Calculated properties

## Ti3Mo13 in Amm2
r2SCAN+rVV10 results
ΔEf: -0.10 eV per atom